Simulation summary

* TiMnFe [Cmcm]: GGA-PBE density 7.04 g/cm³, energy above competing phases 19 meV/atom, cohesive energy 4.97 eV/atom, states at Fermi level 1.31 per eV per atom
* Cr₂N [P3̄1m]: r²SCAN density 6.26 g/cm³, energy above competing phases 170 meV/atom, cohesive energy 4.33 eV/atom, states at Fermi level 0.34 per eV per atom [observed: density = 6.51 g/cm³ (hexagonal, theoretical density), cohesive energy = 4.78 eV per atom (hexagonal, atomization enthalpy at 298 K, thermochemical cycle)]
* B₄O₅S [C2]: GGA-PBE density 0.84 g/cm³, cohesive energy 6.43 eV/atom
* SmOsAl4Ge2 [R-3m]: r²SCAN density 6.32 g/cm³, energy above competing phases 73 meV/atom, states at Fermi level 0.19 per eV per atom
* C₂H₄O₂SeS [Pc]: r2SCAN+rVV10 density 2.50 g/cm³, energy above competing phases 319 meV/atom, cohesive energy 3.95 eV/atom
* In3PO4 [R3]: r2SCAN+U density 5.12 g/cm³, energy above competing phases 146 meV/atom
* SiNF [P2₁3]: r²SCAN density 3.42 g/cm³, energy above competing phases 221 meV/atom, cohesive energy 5.39 eV/atom
* PtBiSb [P213]: r2SCAN+rVV10 density 12.11 g/cm³, energy above competing phases 10 meV/atom, cohesive energy 4.21 eV/atom, states at Fermi level 0.172 per eV per atom
* KMnGa2As [P4/nmm]: r²SCAN density 4.77 g/cm³, energy above competing phases 43 meV/atom, cohesive energy 2.92 eV/atom, states at Fermi level 0.15 per eV per atom
* Hf₃VTe₂ [C2/m]: r2SCAN+rVV10 density 10.34 g/cm³, energy above competing phases 133 meV/atom, cohesive energy 5.46 eV/atom, states at Fermi level 0.38 per eV per atom
* MgS [P63/mmc]: r²SCAN density 2.22 g/cm³, energy above competing phases 48 meV/atom, cohesive energy 3.96 eV/atom [observed: MgS (Fm-3m): cohesive energy = 185 kcal/mol (six-coordinate structure); MgS (cubic, Fm-3m): density = 2.68 g/cm³ (298 K)]
* LaCu₂ [P6/mmm]: GGA-PBE density 7.03 g/cm³, energy above competing phases -52 meV/atom, cohesive energy 3.98 eV/atom, states at Fermi level 0.63 per eV per atom
* AuBi₂I [P6₃/mmc]: r²SCAN density 9.13 g/cm³, energy above competing phases 32 meV/atom, cohesive energy 2.46 eV/atom, states at Fermi level 0.12 per eV per atom
* K₂B₂O₃S [P1]: r2SCAN+rVV10 density 2.07 g/cm³, cohesive energy 5.36 eV/atom
* Ni2Ga [P63/mmc]: r²SCAN density 9.05 g/cm³, energy above competing phases 32 meV/atom, cohesive energy 4.35 eV/atom, states at Fermi level 0.39 per eV per atom
* Mn₃InB [Pm3̄m]: r²SCAN density 6.79 g/cm³, energy above competing phases 54 meV/atom, cohesive energy 3.81 eV/atom, states at Fermi level 0.37 per eV per atom
* K₂MgBeF₆ [Fm3̄m]: GGA-PBE density 3.19 g/cm³, energy above competing phases 155 meV/atom, cohesive energy 4.45 eV/atom
* Rb₂NiPdF₆ [P4/mmm]: r2SCAN+U density 5.07 g/cm³, energy above competing phases 11 meV/atom
* α-NaOH: r2SCAN+rVV10 density 2.17 g/cm³, energy above competing phases 12 meV/atom, cohesive energy 3.56 eV/atom [observed: density = 2.03 g/cm³, cohesive energy = 999.75 kJ/mol (enthalpy of atomisation at 298 K)]
* WTcCl₇ [C2/m]: r2SCAN+U+rVV10 density 3.96 g/cm³
* B₃O₄F [Pnma]: r²SCAN density 2.04 g/cm³, energy above competing phases 1 meV/atom, cohesive energy 6.47 eV/atom
* Cs₂K₂BeP₂ [R3̄m]: r2SCAN+rVV10 density 2.76 g/cm³, energy above competing phases 26 meV/atom, cohesive energy 2.55 eV/atom
* Li₃Cu₂O₄ [C2/m]: r²SCAN density 4.04 g/cm³, energy above competing phases 5 meV/atom, cohesive energy 4.08 eV/atom, states at Fermi level 0.26 per eV per atom
* Ni₅Al₄Si₆ [I4/mmm]: r²SCAN density 4.64 g/cm³, energy above competing phases -22 meV/atom, cohesive energy 4.85 eV/atom, states at Fermi level 0.25 per eV per atom
* NaSmB₄O₈ [P2₁2₁2]: r2SCAN+rVV10 density 3.75 g/cm³, energy above competing phases 48 meV/atom
* ordered Hf₀.₅Zr₀.₅OS [R3m]: r2SCAN+rVV10 density 6.08 g/cm³, energy above competing phases 75 meV/atom, cohesive energy 6.86 eV/atom
* CoBe₂ [Fd3̄m]: GGA-PBE density 5.17 g/cm³, energy above competing phases 12 meV/atom, cohesive energy 4.41 eV/atom, states at Fermi level 0.67 per eV per atom
* RbLaTe4 [P4/nbm]: r²SCAN density 5.31 g/cm³, energy above competing phases -10 meV/atom, cohesive energy 3.49 eV/atom
* BaCdPb [P63mc]: r²SCAN density 7.43 g/cm³, energy above competing phases -45 meV/atom, cohesive energy 2.59 eV/atom, states at Fermi level 0.05 per eV per atom
* RbPt₂Te₃ [R3̄m]: GGA-PBE density 7.16 g/cm³, energy above competing phases -48 meV/atom, cohesive energy 3.78 eV/atom
* NaBaFe2O6 [P4/mmm]: r²SCAN density 5.44 g/cm³, cohesive energy 4.69 eV/atom, states at Fermi level 0.277 per eV per atom
* EuSO₄ [I4̄2m]: r2SCAN+rVV10 density 4.93 g/cm³, energy above competing phases 27 meV/atom, cohesive energy 5.20 eV/atom [observed: EuSO4 (BaSO4 type, Pnma): density = 5.409 g/cm³ (X-ray diffraction)]